Simulation summary

BaZrN2, (100) surface slab, about 10 Å thick, with Pb for the outermost Ba by HSE06 => calculated band-gap energy 2.20 eV
tetragonal ordered In0.4Al0.6Sb (I-4m2) by r2SCAN+SOC => calculated band-gap energy 0.94 eV
tetragonal BaGa4(100) surface (I4/mmm), 6.8 Å film by PBEsol => calculated band-gap energy 0.00 eV
tetragonal SrAgAlGa5 (P4mm) by HSE12s => calculated band-gap energy 0.00 eV